Calculated properties

| crystal | space group | method | K0 [GPa] |
|---|---|---|---|
| Hf2Mn3Ge | R-3m | r2SCAN | 93 |